Simulation summary

| compound | space group | functional | remark | AgInS₂–CuInS₂ mixing energy (Ama2 endmembers as reference) [meV atom⁻¹] |
|---|---|---|---|---|
| monoclinic Cu₃AgIn₄S₈ | C2 | hybrid DFT (HSE06) | doubtful: it includes the strain energy of another functional's geometry | 5.546 |